DFT results

crystal, space group, method, result
MgAl2O4, R3m, r²SCAN, mean Bader basin volume (Mg) 4.7 Å³; mean Bader basin volume (Al) 3.3 Å³; mean Bader basin volume (O) 13.6 Å³
SrRhPdSnSb, P4/nmm, r²SCAN, field gradient Vzz (Pd) 2.76 ×10²¹ V/m²; field gradient's asymmetry (Pd) 0.00; quadrupole coupling size (Pd) 44.0 MHz; highest NQR line (Pd) 13.2 MHz; field gradient Vzz (Sn) -5.48 ×10²¹ V/m²; field gradient's asymmetry (Sn) 0.00
CuGa2Se4, P-42m, r²SCAN, unscreened plasma energy of free electrons 2.63 eV; least unscreened plasma energy over polarisations 1.78 eV; lowest plasmon 1.38 eV; width of clear window above plasmon 0.00 eV; sunlight absorbed by an opaque piece 72 %; daylight through a 10 nm film 83 %
Fr2PuO2Cl4, C2/m, r2SCAN+rVV10, net magnetic moment 0.22 μB/atom
Pd2Ag, I4/mmm, r²SCAN, nearest neighbours (Ag–Ag) 2.78 Å; nearest neighbours (Pd–Pd) 2.78 Å
CaPdCuAs2, I-4m2, r²SCAN, mean Bader basin volume (Ca) 13.8 Å³; mean Bader basin volume (Pd) 19.5 Å³; mean Bader basin volume (Cu) 13.9 Å³; mean Bader basin volume (As) 22.0 Å³
Na2MgCo3O8, C2/m, r2SCAN+U shifted to the HSE06 gap, refractive index at 589 nm (nearly perpendicular to the ab plane) 2.19; refractive index at 589 nm (at 3° from a) 2.68; refractive index at 589 nm (along b) 2.76
K3H2At3, P-1, r2SCAN shifted to the HSE06 gap + spin-orbit coupling, refractive index at 589 nm (at 17° from c) 1.84; refractive index at 589 nm (at 43° from b) 1.85; refractive index at 589 nm (at 50° from a) 1.88
Ti3Pt3Zn2, Immm, r²SCAN, elastic constant (C11) 319 GPa; elastic constant (C12) 120 GPa; elastic constant (C13) 148 GPa; elastic constant (C22) 258 GPa; elastic constant (C23) 155 GPa; elastic constant (C33) 212 GPa
SrRuO4, I4_1/a, r²SCAN, mean Bader charge (Sr) 1.69 e; mean Bader charge (Ru) 2.16 e; mean Bader charge (O) -0.96 e
CsUNpO6, Imma, HSE06, computed band gap 2.88 eV
Ca3Ag4Ga4, Immm, r²SCAN, elastic constant (C44) 21.9 GPa; elastic constant (C55) 33.1 GPa; elastic constant (C66) 30.9 GPa